DFT results

Ni2NH in P-4m2, tetragonal; BLYP; atomic volume 9 Å3/atom
ordered Zr0.25Ti0.75O2 in C2/m, monoclinic, +2% biaxial strain parallel to (001), zero out-of-plane strain; DFT (LDA); average nearest-neighbour interatomic distance 1.971 Å; shortest Zr–neighbor distance in the first coordination shell 2.087 Å; longest Zr bond length in the first coordination shell 2.087 Å
Ba2BiTaSe6 in Fm-3m; DFT (PBEsol); calculated energy band gap 0.4 eV
tetragonal potassium hexachlorostannate, under biaxial strain of +3.6% in the (001) plane; DFT (PBE); energy difference ΔE with respect to the unstrained lattice 2.615 meV per atom; mean in-plane normal stress in the tension-positive convention 0.350 GPa
In2GaP3 in C222_1, orthorhombic; DFT (PBE); atomic volume 24 Å3/atom
HfVO4 in Pc, spins ferromagnetic; HSE03; magnetic moment 0.2 μB/atom
Ru2MoSi6 in I4/mmm; MACE-MPA-0 (machine-learned potential); heat of formation -0.3 eV atom⁻¹
ZrW2MoN4 in P2/m, monoclinic, under biaxial strain of -1% in the (001) plane; PET-OMAD-S (machine-learned potential); energy difference ΔE with respect to the unstrained lattice 3.860 meV per atom; mean in-plane normal stress in the tension-positive convention -6.102 GPa
PtAu3Bi2Sn2 in P3m1, at 1 GPa; DFT (PBE); atomic volume 24 Å3/atom
CdBeSSe in Pmm2, orthorhombic; GW (G0W0@PBE); calculated minimum direct energy gap 2.564 eV
Sc2InGaO6 in R3, rhombohedral, ε_[11-20] = +2.4%, uniaxial; DFT (PBEsol); lattice parameter a 5.269 Å; lattice parameter c 14.09 Å; theoretical density 5.361 g/cm3; average nearest-neighbour interatomic distance 2.021 Å; shortest In–neighbor distance in the first coordination shell 2.129 Å; longest In bond length in the first coordination shell 2.287 Å
Tl3SbS3 in R3m, rhombohedral, ε_[11-20] = +2.25%, uniaxial; DFT (r2SCAN); atomic volume 29 Å3/atom
β-cesium chloride; DFT (PBE); average electron effective mass 0.41 m₀
NaBaCeSbO6 in F-43m, -1.5% uniaxial strain along [111]; r²SCANh; calculated energy band gap 3.4 eV
Y2MnCrO6 in P-6m2, hexagonal; DFT (PBEsol); atomic volume 12 Å3/atom
CuAu-ordered Al0.5Ga0.5As in P-4m2, tetragonal; DFT (PBE); atomic volume 24 Å3/atom